DFT results

the fcc Rh(111) / about 10 Å of melt-quenched W2N / fcc Rh(111) junction, the lowest in energy of 3 small samples, listed from the bottom up, close-packed rows parallel, the two leads aligned
functional: r²SCAN
remark: a learned potential made the glass
electrons lost per unit area by the lower Rh (Bader analysis, negative if gained): -3.9 e/nm²
W2N net Bader charge per unit interface area: 7.9 e/nm²
Q_Bader/A of the upper Rh: -4.1 e/nm²